Calculated properties

Within r²SCAN, cubic AmYBa2O6 in Fm-3m is found to have a formation enthalpy of -3.19 eV atom⁻¹.

triclinic Mo3KCsO10 in P-1 was studied in r²SCAN, where its formation enthalpy equals -2.22 eV atom⁻¹.

Within r²SCAN+rVV10, trigonal GaKRb2Cl6 in P-3m1 is found to have a formation enthalpy of -1.94 eV atom⁻¹.

monoclinic Ag2SO4F in C2 was studied in r²SCAN+rVV10, where its formation enthalpy equals -1.06 eV atom⁻¹.

tetragonal Au2MgSrSi in I-4m2 was studied in r²SCAN, where its formation enthalpy equals -0.58 eV atom⁻¹.

Within r²SCAN, MgCr2SnSe6 in R3 is found to have a formation enthalpy of -0.77 eV atom⁻¹.

tetragonal AlNi15Sb4 in P4/mmm was studied in r²SCAN, where its formation enthalpy equals -0.16 eV atom⁻¹.

Within r²SCAN, rhombohedral CaThB2O6 in R-3 is found to have a formation enthalpy of -3.26 eV atom⁻¹.

tetragonal AuTa in P4/nmm was studied in r²SCAN, where its formation enthalpy equals -0.11 eV atom⁻¹.

orthorhombic TaGe in Immm was studied in r²SCAN, where its formation enthalpy equals -0.25 eV atom⁻¹.

Within r²SCAN+rVV10, VS2I2 in P-1 is found to have a formation enthalpy of -0.60 eV atom⁻¹.

Within r²SCAN, Sr8Ga2Al in C2/m is found to have a formation enthalpy of -0.21 eV atom⁻¹.

Within r²SCAN, tetragonal GaZnFe2 in P4/mmm is found to have a formation enthalpy of -0.07 eV atom⁻¹.

monoclinic SnGaIrCa in C2/m was studied in r²SCAN, where its formation enthalpy equals -0.65 eV atom⁻¹.

Ba2CaSn6 in P-3m1 was studied in r²SCAN, where its formation enthalpy equals -0.54 eV atom⁻¹.

Within r²SCAN, tetragonal AuBi2O5 in P4/ncc is found to have a formation enthalpy of -0.87 eV atom⁻¹.

Ba11Cd6Sb12 in C2/m was studied in r²SCAN+rVV10, where its formation enthalpy equals -1.04 eV atom⁻¹.

Within r²SCAN, monoclinic KEuN4H8 in C2/c is found to have a formation enthalpy of -0.49 eV atom⁻¹.

Within r²SCAN+U, trigonal NpCaKBr6 in P-31c is found to have a formation enthalpy of -2.08 eV atom⁻¹.

orthorhombic PdSrO3 in C2221 was studied in r²SCAN, where its formation enthalpy equals -1.62 eV atom⁻¹.

Within r²SCAN+rVV10, RbTcO2F4 in P-421m is found to have a formation enthalpy of -2.24 eV atom⁻¹.

Within r²SCAN+U, monoclinic CoTl2F6 in C2/m is found to have a formation enthalpy of -1.98 eV atom⁻¹.

rhombohedral PtPd2RhBa6 in R3 was studied in r²SCAN, where its formation enthalpy equals -0.46 eV atom⁻¹.

Within r²SCAN+rVV10, tetragonal InTlRb2Se4 in I-4 is found to have a formation enthalpy of -0.91 eV atom⁻¹.

tetragonal Zn5HfSc4 in P4/mmm was studied in r²SCAN, where its formation enthalpy equals -0.37 eV atom⁻¹.

CrRh7 in Fm-3m was studied in r²SCAN, where its formation enthalpy equals -0.09 eV atom⁻¹.

tetragonal AgBaTe2S4 in I-42m was studied in r²SCAN+rVV10, where its formation enthalpy equals -0.62 eV atom⁻¹.

Within r²SCAN+U, Magnéli phase Ti5O9 is found to have a formation enthalpy of -3.25 eV atom⁻¹. When it is measured, the formation enthalpy is -4319.5 kJ/mol (298 K).

Within r²SCAN, monoclinic Sc6Ge2PSe3 in C2/m is found to have a formation enthalpy of -1.57 eV atom⁻¹.

CsBiN in C2/m was studied in r²SCAN+rVV10, where its formation enthalpy equals -0.35 eV atom⁻¹.

Within r²SCAN, orthorhombic RhW in Pmma is found to have a formation enthalpy of -0.14 eV atom⁻¹.

Within r²SCAN, orthorhombic Ga3Ru2Ni in Cmmm is found to have a formation enthalpy of -0.41 eV atom⁻¹.